When intermetallic Cu2AuIn (F-43m) is calculated with DFT (PBE), the electronic density of states near the Fermi level (within about 0.2 eV) is 0.278 states/eV per atom and the mean Fermi velocity ⟨vF⟩ is 12.56 10⁵ m/s.

We ran PW91 on GaInAsN (R3m) and found that its electronic density of states near the Fermi level (within about 0.2 eV) is 0.280 states/eV per atom.

We ran PW91 on a 2D sheet of AsI3 and found that its valence band maximum below the vacuum level is 6.1 eV.

When intermetallic TiNi (P-6m2) (7.5 GPa) is calculated with rSCAN, the electronic density of states near the Fermi level (within about 0.2 eV) is 1.188 states/eV per atom and the mean Fermi velocity ⟨vF⟩ is 2.491 10⁵ m/s.